AlHf2N MAX phase was studied in r2SCAN, where its G equals 120 GPa and its Young's modulus equals 290 GPa.
the interface of CdSe with Hg0.3125Zn0.6875Se0.375Te0.625, strained to ZnTe (001) was studied in HSE06 + SOC, where its CBM of the second layer relative to the first layer equals 0.314 eV, its VBM of the first layer relative to the second layer equals -0.714 eV, its computed band gap Eg of the first layer equals 1.38 eV and its computed band gap Eg of the second layer equals 0.982 eV.